Simulation summary

A Li(Ag) center in Ag4In (I4/m) (25% Li-doped) was studied in DFT (LDA), where its density of states within about 0.4 eV of the Fermi level equals 0.277 states/eV per atom.

Within HSE06+D3, a sheet of PdP2S6 (C2) (3 layers) (remark: doubtful) is found to have a mean electron mass of 0.71 m_e.

Within DFT-HSE06, the (001) facet of LiInSi2O6 pyroxene (film 7.6 angstroms in thickness) is found to have an electron affinity of 3.7 eV.

A Hg(Ag) center in NaAg3TiTe4 (P-43m) (1 out of 12) was studied in DFT-HSE06, where its calculated gap between filled and empty levels equals 0.644 eV, its net spin moment of the cell equals 1 μB and its largest spin moment on one atom equals 0.565 μB.

Within rVV10, ScSb5Se3Te6 (Cm) is found to have a hole mass (harmonic mean over directions) of 0.233 m_e.

A Cu(Ag) center (site 1 of 2) in Pd12Ag3Ga (P4/mmm) (1 out of 6) was studied in DFT-PBEsol, where its density of states within about 0.4 eV of the Fermi level equals 0.936 states/eV per atom.

Hf4ZrSTe9 (Cm) was studied in r2SCAN+D3(BJ), where its density of states within about 0.4 eV of the Fermi level equals 0.195 states/eV per atom.

A B(C) center in HgCoC4N4S4 (I-4) (12.5% B-doped) was studied in PBEsol+SOC, where its net spin moment of the cell equals 6.993 μB, its largest spin moment on one atom equals 2.607 μB and its largest orbital moment on one atom, in size equals 0.130 μB.

Within LAK, a sheet of TaSe2H (R3m) (3 layers) (remark: doubtful) is found to have an ionization energy of 5.9 eV.

Within DFT-PBEsol, a thin (010)-oriented layer of BeZnS2 (≈7-Å-thick layer, film plane {110} in the underlying cubic frame, outermost S exchanged for Se) is found to have an electron affinity of 3.3 eV.

The (010) facet of ordered MgS0.5Se0.5 (Pmmn) (film 5.3 angstroms in thickness) was studied in DFT-HSE06, where its calculated smallest direct gap equals 3.469 eV.

A neutral V(O) center (site 4 of 4) in CdSn3O4 (P21/m) (periodic cell with 32 atoms) was studied in optB86b-vdW, where its calculated gap between filled and empty levels equals 0.000 eV.

Within DFT (LDA), the (10-10) facet of ordered W1.5Mo1.5Al (R32) (film 6.0 angstroms in thickness) is found to have a work function of 4.2 eV.

Within DFT-r2SCAN, the (11-20) facet of Pt2CuZn (R-3m) (film 8.3 angstroms in thickness) is found to have a calculated band gap of 0.0 eV.

Sc2GeO5 (C2/c) was studied in MACE-MPA-0 (machine-learned potential), where its bulk modulus equals 137 GPa.

The (10-10) facet of CaMgPt2Al2 (P-3m1) (film 11.4 angstroms in thickness) was studied in MS-B86bl (remark: doubtful), where its density of states within about 0.2 eV of the Fermi level equals 0.483 states/eV per atom.

Within vdW-DF-cx, a Cd(Mg) center (next to 12 Mg) in Mg7Au (Fm-3m) (1 out of 56) (remark: doubtful: it includes the strain energy of another functional's geometry) is found to have a substitution energy of -0.5 eV.

Se substituting for Cl in La5Sn3Cl (P63/mcm) (1 in 4) was studied in DFT (LDA), where its density of states within about 0.4 eV of the Fermi level equals 0.773 states/eV per atom.

Within DFT-PBEsol, a Ti(Sc) center in ScPdNiGa (F-43m) (1 out of 8) is found to have a substitution energy of 0.4 eV.

The (0001) facet of TiMo4 (R-3m) (film 13.6 angstroms in thickness) was studied in DFT-r2SCAN, where its surface energy equals 3.0 J/m2.

Within HSE12s, a neutral Ag-on-Sc antisite (8-fold site) in Sc4PdAg3 (P4/mmm) (32-atom cell) is found to have a density of states within about 0.4 eV of the Fermi level of 0.611 states/eV per atom.

Au8Sb (I4/mmm) was studied in DFT-HSE06 (remark: doubtful: it includes the strain energy of another functional's geometry), where its energy of formation equals 0.0 eV/atom.

A thin (110)-oriented layer of WRh8 (≈11-Å-thick layer, film plane {100} in the underlying cubic frame, outermost Rh exchanged for Co) was studied in DFT (LDA), where its density of states within about 0.2 eV of the Fermi level equals 1.469 states/eV per atom, its spin polarisation near the Fermi level equals -32.07 % and its largest spin moment on one atom equals 1.265 μB.

The (100) facet of NaPdTl2F6 (I4/mmm) (film 11.9 angstroms in thickness) was studied in r2SCAN+SOC, where its work function equals 5.5 eV.